At the ωB97X-D3(BJ) level, gaseous BH3(AsH3)⁻ (doublet, in loosely held pieces, anion of: (arsine)trihydridoboron) shows a shortest boron–hydrogen distance of 1.231 Å and an internuclear separation R(B–As) of 3.398 Å.